- InAs (space group F-43m) doped with 6.6×10²⁰ cm⁻³ Sn occupying 3.7% of the In sublattice, periodic array of neutral dopants, at the undoped r2SCAN+rVV10 lattice, no spin-orbit coupling: LAK on r2SCAN geometries (remark: not checked against measurements) free electrons per dopant 1
- gas-phase reaction Si(CH3)3(NHSi(CH3)3) + cyclo[OSiH2OSiH2OSiH2] → Si(CH3)3(NHSiH2OSiH2OSiH2OSi(CH3)3), second reactant: a molecular model of a siloxane ring of three Si; surface modeled: silica: transition-state theory with Eckart tunneling on ωB97M-V//ωB97X-D3(BJ) (remark: not checked against measurements) log10 of the per-collision reaction probability at 100 °C in the high-pressure limit -22.6, log10 of the per-collision reaction probability at 200 °C in the high-pressure limit -19.5, log10 of the per-collision reaction probability at 300 °C in the high-pressure limit -17.4, log10 of the per-collision reaction probability at 400 °C in the high-pressure limit -15.9
- reduced-density amorphous InGaZnO₄ (ρ = 4.75 g cm⁻³), O atom (bonded to 2 In, 1 Ga and 1 Zn; to 1 In, 1 Ga and 1 Zn without the defect; 2.73 Å from the defect) at an O vacancy (charge +2; the missing O was bonded to 2 In and 1 Ga; nearest metals In at 2.2 Å, Ga at 2.3 Å, Zn at 2.8 Å and In at 3.3 Å): HSE06 on r2SCAN geometries (remark: such values missed their lab check; a learned potential made the glass; includes a lasting rearrangement of the glass) ¹⁷O quadrupole coupling constant (C_Q) 3.69 MHz
- bixbyite indium sesquioxide, oxygen vacancies, neutral: r²SCAN (remark: a lower structure may have been missed; this charge state may not be the stable one) distance of the nearest indium neighbor from the vacancy center 2.08 angstrom, separation between the vacant lattice site and the 2nd closest neighboring indium atom 2.20 angstrom, d(vacancy–In) for the 3rd closest In 2.29 angstrom, radial distance r from the vacancy to its 4th nearest indium atom 2.31 angstrom
- SiBr₄(a) → SiBr₃(a) + Br(a) on the Si-terminated (101̄2) face of TaSi₂: RPBE//rev-vdW-DF2 (remark: not checked against measurements) ΔEr (each adsorbed species calculated separately) -0.83 eV
- W (tungsten) in Im3̄m, in uniaxial strain normal to (110), lateral lattice held: GGA-PBEsol (remark: not checked against measurements; in r2SCAN an instability sets in before the peak) uniaxial-strain ideal strength σ_ideal at the first Cauchy stress maximum 55.6 GPa, nominal tensile strain at the stress maximum 27 %
- the reaction MoCp(CO)2(NO)* → MoCp(CO)(NO)* + CO* on Mo(321) precovered with 1.8 (Cp) per nm², 1.67 nm² cell: RPBE//rev-vdW-DF2 (remark: an adsorbed state may be short-lived) activation barrier relative to the adsorbed reactant 0.43 eV
- clean α-Al₂O₃(0001) surface, ordered monolayer of the sulfonic acid C6H6O3S (R-SO3H → RSO3* + H*, R = phenyl, H* on a surface anion), 2.56 molecules per nm², 1 per cell: BEEF-vdW on rev-vdW-DF2 geometries (remark: this kind of calculation missed its lab check; such changes were mostly too negative) ΔΦ (vacuum level shift, no band bending) 0.29 eV
- Ru(101̄5) with adsorbed NH: optB88-vdW//rev-vdW-DF2 (remark: the same calculation in rev-vdW-DF2 missed its lab check) energy of formation from NH₃(g) and H₂(g) -0.66 eV
- single Mo_Al defect in the first atomic layer of IrAl(110) (Al/Ir termination): rev-vdW-DF2 vertical position of Mo above the clean surface's outermost atoms -0.08 angstrom, shift of Mo from its lattice site 0.08 angstrom, nearest-neighbor Mo–Ir distance 2.62 angstrom, nearest-neighbor Mo–Al distance 2.99 angstrom, partial charge on Mo from Bader analysis 0.89 e, largest shift in a host atom's position 0.13 angstrom
- H/InP(001)-(2×2), reaction InCH3(g) → InCH3* (adsorption of a growth species), one H on each dimer, 1.39 nm² cell: r2SCAN+rVV10 (remark: its k-points omit Γ, so the gap may be too wide) calculated gap of the thin slab with its surface states (before adsorption) 1.46 eV, calculated gap of the thin slab with its surface states (with the molecule adsorbed) 1.30 eV
- splitting of the germanium model compound GeH(GeH₃)₂-GeH₃ at the Ge-Ge bond by the HF₂⁻ anion in water, 3 further explicit waters, etchant at 1 mol/L, an alternative to the lowest path found, direct path with no adduct: r2SCAN-D4/SMD//B3LYP-D4 (remark: this method missed its lab check; rough, as a constrained structure stands in for a saddle; ωB97M-V's barriers for Ge and SiGe are far above those from measured etch rates) activation free energy at 25 °C (largest rise from the reactants or any earlier minimum) 156.8 kJ/mol
- dissociation of adsorbed CHOH into adsorbed COH and an adsorbed H atom on Si-terminated MnP-type RhSi(011) (axes b < a < c): RPBE//rev-vdW-DF2 (remark: not checked against measurements) ΔEr (each adsorbed species calculated separately) 0.74 eV
- solution-phase reaction SiH(NH₂)₂(NHSiH₃) + H₂O → SiH₃(NH₂) + SiH(OH)(NH₂)₂ (solvent: water), undissociated molecules at 1 mol/L in pure water, no explicit solvent: ωB97M-V/SMD//B3LYP-D4 (remark: checked against only a few measurements) reaction free energy at 25 °C -40.8 kJ/mol, ΔrE (electronic) -25.8 kJ/mol
- gas-phase reaction B(CH2SiMe3)Cl2 → BCl2 + CH2SiMe3: ωB97M-V//PBE0-D3(BJ) (remark: not checked against measurements) bond strength as the dissociation enthalpy at T = 298 K 462.8 kJ/mol, reaction Gibbs energy, ΔrG, at T = 298 K and p = 1 bar 403 kJ/mol, reaction Gibbs energy, ΔrG, at T = 500 K and p = 1 bar 361 kJ/mol, reaction Gibbs energy, ΔrG, at T = 700 K and p = 1 bar 319 kJ/mol
- neutral Sc atom interacting with a neutral Br atom in vacuum, lowest electronic state found, spin-unrestricted: scalar-relativistic r2SCAN ⟨S^2⟩ at 2 Å separation 2.00, ⟨S^2⟩ at 2.2 Å separation 2.00